Simulation summary

## surface reaction H2(ad) → 2 H(ad) on Mo(110) with coadsorbed (CH3)3CN (2.9 nm⁻²), surface cell area 1.75 nm²
harmonic transition-state theory on RPBE//rev-vdW-DF2 results
log10 kb (s⁻¹ per site, unit coverages) at 300 °C: 3.7
log10 of the unblocked reaction probability per gas-surface encounter at 300 °C (no blocking by the layer): -1.1

## amorphous Al2O3 surface bearing 7.2 OH groups per nm², reaction [C2F3O2]* + Mo(CO)6 → [C2F3O2]Mo(CO)5* + CO at a full inhibitor layer of CF3COOH (bound by CF3COOH + OH* → C2O2F3* + H2O; 3.6 per nm²), less one molecule per cell,, surface cell area 1.11 nm², p = 10 Pa
transition-state theory on HSE06-D3(BJ)//r2SCAN+rVV10 results
remark: not checked against measurements; one patch of a glass that a learned potential made; the slab has a lower form; with estimated vibrations
Arrhenius parameter Ea for the rate constant from the adsorbed state at 250 °C: 1.55 eV
log10 k_fwd (k_fwd in s⁻¹, adsorbed reactant) at 250 °C: -2.0
decadic logarithm of the reverse reaction rate constant, k in s⁻¹, at 250 °C: 11.1
log10 of the fraction of impinging molecules that react at 250 °C: -10.0

## beta-Si3N4 (P63/m), B on Si's site next to interstitial H, charge 0, C1 symmetry, local vibrational mode: the 3rd highest of 4, mainly a stretch of N-B
r2SCAN results
remark: may lie within the host's longitudinal optical band
fraction of the mode's kinetic energy localized on the defect's B atom: 0.41
normalized kinetic energy distribution (KED) weight in the mode for a neighboring N atom 1.47 Å away from the defect's B: 0.23
fraction of the mode's kinetic energy localized on the defect's H atom: 0.06
normalized kinetic energy distribution (KED) weight in the mode for a neighboring N atom 1.50 Å away from the defect's B: 0.04
normalized kinetic energy distribution (KED) weight in the mode for a neighboring N atom 1.52 Å away from the defect's B: 0.02
polar angle θ of the displacement relative to c (defect B): 78 deg

## Co interstitial in a-Si2N2O, EF halfway between the valence and conduction band edges
r2SCAN results
remark: not checked against measurements; a learned potential made the glass; the guest binds to a flaw of the glass in some cells
lowest-energy charge state: 0.00 e